Calculated properties

Q: What does r²SCAN give for Fe₂Si₂Sr in I4/mmm, no. 139 (remark: With all its spins parallel, the crystal lies 32 meV per spin above this order in r2SCAN, which is far less than in the model. So its spins don't follow the model, and none of these values can be relied on)?
A: The average on-site plus induced spin moment μ_s per Fe is 1.99 Bohr magnetons.

Task: estimate the r²SCAN result for Ba₂O₆RhZn in Fm3̄m, no. 225.
Answer: average on-site plus induced spin moment μ_s per Rh 2.87 Bohr magnetons

Task: estimate the r²SCAN result for Gd(SeO3)Br in Pnma.
Answer: average on-site plus induced spin moment μ_s per Gd 7 Bohr magnetons

Q: What does r2SCAN+U give for NiO₈P₂Pb₂ in P2₁/c, no. 14?
A: The average on-site plus induced spin moment μ_s per Ni is 2 Bohr magnetons.

Task: estimate the r²SCAN result for Ca2RhO4 in Pbam.
Answer: average on-site plus induced spin moment μ_s per Rh 1 Bohr magnetons

Q: What does r2SCAN+U give for Nd3FeO6 in Cmc21?
A: The average on-site plus induced spin moment μ_s per Fe is 5 Bohr magnetons.

Q: What does r2SCAN+U give for F₆RbSrTi in Imma, no. 74?
A: The average on-site plus induced spin moment μ_s per Ti is 1 Bohr magnetons.

Task: estimate the r2SCAN+U result for BaGd2NiO5 in Immm.
Answer: average on-site plus induced spin moment μ_s per Gd 7 Bohr magnetons and average on-site plus induced spin moment μ_s per Ni 2 Bohr magnetons

Task: estimate the r²SCAN result for Gd₃O₆Y in R3̄, no. 148.
Answer: average on-site plus induced spin moment μ_s per Gd 7 Bohr magnetons

Q: What does r2SCAN+U give for NbO₅W in C2/c, no. 15?
A: The average on-site plus induced spin moment μ_s per W is 1 Bohr magnetons.

Task: estimate the r²SCAN result for Ac₃AlS₇V in P6₃, no. 173.
Answer: average on-site plus induced spin moment μ_s per V 2.84 Bohr magnetons

Task: estimate the r2SCAN+U result for O₈P₂VZr in C2/m, no. 12.
Answer: average on-site plus induced spin moment μ_s per V 3 Bohr magnetons

Task: estimate the r²SCAN result for Co₂GeLa in P6₃/mmc, no. 194.
Answer: average on-site plus induced spin moment μ_s per Co 1.42 Bohr magnetons

Task: estimate the r²SCAN result for BaIrMgO₆ in P312, no. 149.
Answer: average on-site plus induced spin moment μ_s per Ir 1 Bohr magnetons

Q: What does r2SCAN+U+rVV10 give for FeNF2 in C2/m?
A: The average on-site plus induced spin moment μ_s per Fe is 4 Bohr magnetons.

Q: What does r²SCAN give for BiCu₂GdO₂S₂ in P4mm, no. 99?
A: The average on-site plus induced spin moment μ_s per Gd is 7 Bohr magnetons.

Q: What does r²SCAN give for Cr2RhC in R-3m?
A: The average on-site plus induced spin moment μ_s per Cr is 1.86 Bohr magnetons.

Q: What does r²SCAN give for PdPt₉Rh₂ in P4/mmm, no. 123?
A: The average on-site plus induced spin moment μ_s per Rh is 1.07 Bohr magnetons and the average on-site plus induced spin moment μ_s per Pd is 0.33 Bohr magnetons.

Task: estimate the r²SCAN result for Al₈ErMn₄ in I4/mmm, no. 139 (remark: With all its spins parallel, the crystal lies 26 meV per spin above this order in r2SCAN, which is far less than in the model. So its spins don't follow the model, and none of these values can be relied on).
Answer: average on-site plus induced spin moment μ_s per Mn 2.49 Bohr magnetons

Q: What does r2SCAN+U give for CuDy₂Ge₄O₁₂ in P1̄, no. 2?
A: The average on-site plus induced spin moment μ_s per Cu is 1 Bohr magnetons.

Q: What does r²SCAN give for Co₆Nb₅Ta₂ in R3̄m, no. 166?
A: The average on-site plus induced spin moment μ_s per Co is 0.90 Bohr magnetons.

Q: What does r2SCAN+U give for GeMnO₆Rh in P4₂nm, no. 102?
A: The average on-site plus induced spin moment μ_s per Mn is 3 Bohr magnetons and the average on-site plus induced spin moment μ_s per Rh is 1 Bohr magnetons.

Task: estimate the r2SCAN+U result for Rb2PbNiF6 in Fm-3m.
Answer: average on-site plus induced spin moment μ_s per Ni 2 Bohr magnetons

Task: estimate the r2SCAN+U result for KO₇P₂V in P2₁/c, no. 14.
Answer: average on-site plus induced spin moment μ_s per V 2 Bohr magnetons